compound; case; method; remark; result
Ni at the coincidence interface of Mo(110) with Si-terminated 3C-SiC(111); one solute atom per 0.84 nm², matched at 6:5 surface cells, rotated by 19.5°, SiC strained by 2.3% and 0.2%; GGA-PBEsol; "the same calculation in r2SCAN missed its lab check; an idealized interface, with no sites tried inside the SiC"; solute-induced change in the work of separation per solute atom in the Rice-Wang model, solute on the Mo side after fracture (negative = embrittling) -0.45 eV
atomic hydrogen (one atom) on freestanding 1L 1H-MoS2 with one vacancy in the top S sublayer; TS geometry for crossing the membrane; rev-vdW-DF2 on r2SCAN+rVV10 geometries; -; total magnetic moment 1 μB